First-principles data

According to HSE06, ThClF3 (C2/m) has a formation energy of -3.79 eV/atom.

According to r²SCAN+U, Cs2V2HF5 (Cmcm) has a formation energy of -2.57 eV/atom.

According to r2SCAN, rhombohedral Cd$_2$La$_4$Na$_2$O$_9$ (No. 166) has a formation energy of -2.66 eV/atom.

At the r2SCAN level, tetragonal HgZr$_2$ (No. 139) shows a formation energy of -0.20 eV/atom.

According to r2SCAN, monoclinic NaAsSe$_2$ (No. 9) has a formation energy of -0.65 eV/atom.

At the r²SCAN+U level, tetragonal CrHF$_2$ (No. 141) shows a formation energy of -1.92 eV/atom.

According to PBE0, NaLa(CO3)2 (Pmc21) has a formation energy of -2.25 eV/atom.

According to r²SCAN+U, trigonal OsCrBa$_2$O$_6$ (No. 164) has a formation energy of -2.39 eV/atom.

At the HSE06 level, K3Ag3As2 (R-3m) shows a formation energy of -0.41 eV/atom.

At the r²SCAN+U level, orthorhombic lithium chromium titanate (No. 74) shows a formation energy of -2.80 eV/atom.

According to PBE, hexagonal rhenium tetraboride (No. 194) has a formation energy of -0.19 eV/atom.

At the HSE06 level, LiLuZnWO6 (R3) shows a formation energy of -2.42 eV/atom.

At the r2SCAN level, trigonal Zr$_3$Sc$_3$Li$_7$S$_{13}$ (No. 156) shows a formation energy of -1.83 eV/atom.

According to r2SCAN, monoclinic Ni$_4$Co$_5$V$_3$ (No. 12) has a formation energy of -0.12 eV/atom.

At the r2SCAN level, monoclinic ZrY$_2$O$_5$ (No. 11) shows a formation energy of -3.82 eV/atom.

According to r2SCAN, orthorhombic Sn$_2$Co$_6$Mn$_3$Te (No. 71) has a formation energy of -0.11 eV/atom.

At the r2SCAN level, trigonal WHf$_2$C$_3$ (No. 164) shows a formation energy of -0.70 eV/atom.

According to r²SCAN+rVV10, 2D layered perovskite cesium antimony iodide has a formation energy of -1.03 eV/atom.

At the r2SCAN level, hexagonal lithium orthoborate (No. 176) shows a formation energy of -2.35 eV/atom.

At the r²SCAN+D4 level, Li3MoCl6 (Cm) shows a formation energy of -1.72 eV/atom.

At the HSEsol level, LiLuO2 (I41/amd) shows a formation energy of -3.10 eV/atom.

At the r²SCAN+rVV10 level, tetragonal Bi$_4$ZnSm$_2$ (No. 115) shows a formation energy of -0.66 eV/atom.

According to HSE06, rhombohedral Tl$_2$HfB$_2$O$_6$ (No. 166) has a formation energy of -2.36 eV/atom.

At the r2SCAN level, tetragonal BaK$_2$Br$_6$ (No. 123) (without spin polarization) shows a formation energy of -1.62 eV/atom.